First-principles data

Ga2AlN2P (space group Imm2) was studied in WC, where its isotropic shear modulus μ (Hill approximation) equals 76.87 GPa, its E_Hill equals 194.0 GPa, its Hill-averaged Poisson ratio equals 0.262, its empirical-model Hv equals 11.61 GPa, its polycrystalline P-wave velocity equals 7.288 km/s and its polycrystalline transverse sound velocity equals 4.141 km/s.

Within rVV10, IrClBr3 (space group Cc) (remark: doubtful) is found to have a volume of 26 Å³ per atom.